DFT results

amorphous indium-gallium oxide (2:1 In:Ga), O atom (bonded to 3 In and 1 Ga; 3.39 Å from the defect) at an O vacancy holding two H (charge 0; as two H on metals; the missing O was bonded to 4 In; nearest metals In at 2.1 Å, In at 2.2 Å, In at 2.6 Å, In at 2.6 Å and In at 3.5 Å) | r2SCAN meta-GGA (remark: such values missed their lab check; a learned potential made the glass) | ¹⁷O quadrupolar coupling constant C_Q 2.88 MHz | asymmetry parameter η of the electric field gradient tensor 0.45
InGaZnO$_4$ (amorphous), O atom (bonded to 1 In, 1 Ga and 2 Zn; 3.24 Å from the defect) at interstitial H (charge -1; as H on metal; nearest metals Zn at 1.6 Å, In at 1.9 Å, Zn at 2.6 Å, Ga at 3.0 Å and In at 3.3 Å) | r2SCAN meta-GGA (remark: such values missed their lab check; a learned potential made the glass; usually not the lowest form at this charge) | ¹⁷O quadrupolar coupling constant C_Q -3.54 MHz | asymmetry parameter η of the electric field gradient tensor 0.62